DFT results

isolated Re atom on suspended single-layer h-BN with a V_B defect whose 3 nearest-neighbour atoms are replaced by O by HSE06+rVV10 on r2SCAN+rVV10 geometries (remark: the same calculation in r2SCAN+rVV10 missed its lab check) => most favourable site energy, adatom on the perfect sheet taken as zero 0.10 eV
one Re atom on free-standing graphene with a six-atom hole (one ring) whose 6 rim atoms each carry one H by RPBE on r2SCAN+rVV10 geometries (remark: the same calculation in r2SCAN+rVV10 missed its lab check; a lower state that displaces an atom of the sheet isn't counted) => most favourable site energy, adatom on the perfect sheet taken as zero -0.60 eV